Calculated properties

At the DFT-PBEsol level, Ni2 Ta1 (space group Fd-3m, No. 227) shows a K0 of 249 GPa.
At the DFT-r2SCAN level, Hf5 Zn1 (space group P4/mmm, No. 123) shows a K0 of 110 GPa.
At the PET-OMat-S (machine-learned potential) level, Ag2 Cu1 Sn1 (space group P3m1, No. 156) shows a K0 of 75 GPa.
According to MACE-MPA-0 (machine-learned potential), HgIn4Bi4Te (space group R3m) has a K0 of 35 GPa.
According to DFT-r2SCAN, Cd1 Ni3 (space group I4/mmm, No. 139) (on the lattice of Ni3Ga) has a K0 of 304 GPa.
According to DFT-PBEsol, Ga1 Pt4 Y4 (space group C2/m, No. 12) has a K0 of 114 GPa.
According to MACE-MPA-0 (machine-learned potential), O1 Rb1 S2 V2 (space group P4/mmm, No. 123) has a K0 of 32 GPa.
At the DFT-r2SCAN level, Pd3 Sc2 Si4 Zn1 (space group P-4m2, No. 115) (on the lattice of Y2Pd3ZnSi4) shows a K0 of 102 GPa.
At the DFT-r2SCAN level, Bi2 Ga1 Zr3 (space group Cmcm, No. 63) shows a K0 of 93 GPa.
At the Stillinger-Weber (force field) level, Cd3Hg2Se5 (space group Imm2) shows a K0 of 53 GPa.
According to MACE-MPA-0 (machine-learned potential), Ti7AlN2 (space group Fm-3m) has a K0 of 151 GPa.
According to EAM (force field), Al1 Pt6 Zr1 (space group P4/mmm, No. 123) has a K0 of 186 GPa.